Calculated properties

When ruthenium replacing nickel (site 1 of 2) in Co1 Ni3 Si8 (space group Cmmm) (1/6 substitution) is calculated with PBEsol, the mean density of states in a window of roughly ±0.4 eV centred on E_F is 0.223 states/eV per atom. We ran rVV10 on C1 N1 Zr2 (space group P4/mmm) and found that its mean density of states in a window of roughly ±0.4 eV centred on E_F is 0.255 states/eV per atom. We ran revPBE on CaCu4Pt (space group P-6m2) and found that its mean density of states in a window of roughly ±0.4 eV centred on E_F is 0.312 states/eV per atom and its E_mix (ref. CaCu5 and CaPt5, both P6/mmm) is -106.8 meV atom⁻¹. We ran PBEsol on phosphorus replacing carbon (next to 4 Si) in ordered Ge0.5SiSn0.5C (space group P3m1) (1/8 substitution) and found that its mean density of states in a window of roughly ±0.4 eV centred on E_F is 0.142 states/eV per atom.